TASK predicts that an O vacancy with 2 added H near the a-SiO₂/a-InGaZnO₄ interface (model 2) (5.7 Å from interface 1 on the amorphous SiO₂ side) (remark: one site in one model; one charge is only metastable; the passivant doesn't stay bonded at the defect; the same calculation in HSE06 missed its lab check) has a Fermi level above the amorphous InGaZnO₄ VBM at which charge states +2 and 0 have equal formation energy of -0.01 eV.
DFT-HSE06 predicts that O vacancy in the vicinity of the a-InGaZnO₄/a-Al₂O₃ interface (0.6 Å from interface 1 on the amorphous Al₂O₃ side) (remark: one site in one model; one charge is only metastable; a lower structure may be missing; this method missed its lab check) has a Fermi level above the amorphous InGaZnO₄ VBM at which charge states +2 and 0 have equal formation energy of 4.33 eV.